Calculated properties

Task: estimate the r²SCAN+rVV10 result for Ag2BiGeO5 in P2_1/c, no. 14.
Answer: average volume per atom 14.3 Å^3/atom

Q: What does r2SCAN meta-GGA give for Mg2Ga2O3 in P-3m1, no. 164?
A: The formation energy from the elements is -2.13 eV per atom.

Q: What does r2SCAN meta-GGA give for Mn4FeGe in Cmmm, no. 65?
A: The formation energy from the elements is -0.08 eV per atom.

Task: estimate the HSE06 hybrid DFT result for Ga2V3S6 in P-3m1, no. 164.
Answer: calculated min. direct gap 1.58 eV

Q: What does HSE06+D3 give for BN in P6_3mc, no. 186?
A: The magnetization M is 0.00 μB per atom.

Task: estimate the r²SCAN+rVV10 result for GaSnO2 in P2_1/c, no. 14.
Answer: magnetization M 0.00 μB per atom

Task: estimate the r2SCAN meta-GGA result for SrZnGa2S5 in P2_12_12_1, no. 19.
Answer: formation energy from the elements -1.19 eV per atom

Q: What does r2SCAN meta-GGA give for CsAg in Fm-3m, no. 225?
A: The formation energy from the elements is 0.17 eV per atom.

Q: What does r2SCAN meta-GGA give for ZrAg3Si in Cmcm, no. 63 (spin polarization neglected)?
A: The average volume per atom is 18.3 Å^3/atom.

Q: What does r²SCAN+rVV10 give for Sc3Se3S in P21/m?
A: The formation energy from the elements is -1.99 eV per atom.

Q: What does r2SCAN meta-GGA give for TiNbNi2 in P4/mmm, no. 123?
A: The magnetization M is 0.00 μB per atom.

Q: What does BEEF-vdW against the same mixture relaxed again give for CaAl4As4S in P3m1, no. 156 (compare: mixture)?
A: The formation energy from competing phases (BEEF-vdW) is 49 meV/atom.

Q: What does HSE06 hybrid DFT give for Fe3ScO6 in C2/c?
A: The average volume per atom is 11.3 Å^3/atom.

Task: estimate the r2SCAN meta-GGA result for Sr3ZrSe5 in C2/c, no. 15.
Answer: formation energy from the elements -2.00 eV per atom

Task: estimate the r2SCAN meta-GGA result for InVO4 in C2/c, no. 15.
Answer: magnetization M 0.00 μB per atom

Task: estimate the r2SCAN meta-GGA result for ScAl3O6 in Pna2_1, no. 33.
Answer: formation energy from the elements -3.39 eV per atom